Calculated properties

Formula	Space group	Case	Method	Remark	Result
PtAl2	Fm-3m	interstitial Cl, another low site, Cl next to 2 Al and 2 Pt, host Al displaced off the lattice sites, 1.57 Å from the nearest ideal Al site	r2SCAN	-	shortest Cl-Al distance 2.26 Å; shortest Cl-Pt distance 2.36 Å
CoAl	Pm-3m	Cl trapped at a vacancy of Co, Cl next to 8 Al and 5 Co	r2SCAN	run without spin, though r2SCAN would give the crystal moments	shortest Cl-Al distance 2.38 Å; shortest Cl-Co distance 2.41 Å; distance of Cl from the nearest ideal Co site (a vacated one) 0.42 Å